Simulation summary

amorphous SiO2 with 4.1 OH per nm², reaction O-H* + NiCp2 → O-Ni(C5H5)* + CpH (NiCp2 = bis(cyclopentadienyl)nickel), 1.45 nm² cell by r²SCAN+rVV10 (remark: one patch of a glass that a learned potential made; the reference surface relaxed to a lower form; the slab has a lower form) -> d_Ni-O (new bond, product state) 1.79 Å